Q: What does r²SCAN give for YPt5Sn2 [Immm]?
A: The states at the Fermi level per eV per atom of its element (Y 4d) is 0.22, the states at the Fermi level per eV per atom of its element (Pt 5d) is 0.19, the states at the Fermi level per eV per atom of its element (Sn 5s) is 0.049 and the states at the Fermi level per eV per atom of its element (Sn 5p) is 0.31.